First-principles data

With r²SCAN, we obtain for a freestanding 2.25 nm thick membrane with (010) surface orientation, made of titanium disilicide (space group Cmcm, No. 63) (16 atomic layers thick, Si surface and Ti subsurface layers on each side, 1.99 Å apart before relaxation) a density of states at the Fermi level of 0.379 states/(eV atom).